r²SCAN run on diamond (carbon), N interstitial, charge 0, C2v symmetry, atom: the defect's N, with 3 C as neighbours finished: Einstein frequency along the stiffest axis (all other atoms fixed) = 1441 cm-1, ν̃_E (intermediate-stiffness axis, all other atoms fixed) = 1165 cm-1, lowest vibrational wavenumber from the single-atom partial Hessian (all other atoms frozen) = 469 cm-1